Calculated properties

Formula & Case & Theory & Remark & Initial-state contribution to the O 1s binding energy shift from the average over O atoms in the defect-free film [eV] & O 1s BE shift (initial state only, same atom, defective minus pristine) [eV] \\
\hline
underdense amorphous InGaZnO$_4$ of density 4.75 g/cm³ & O atom (bonded to 1 In and 2 Ga; 2.91 Å from the defect) at an O vacancy holding one H (charge +1; as H on metal; the missing O was bonded to 3 In; nearest metals In at 2.0 Å, In at 2.2 Å, In at 2.3 Å, Ga at 3.2 Å and Zn at 3.6 Å) & r2SCAN meta-GGA & not checked against measurements; a learned potential made the glass; without the cell's charged background, about 0.2 eV higher per unit of positive charge; with the core hole its sign may differ & 0.62 & 0.16 \\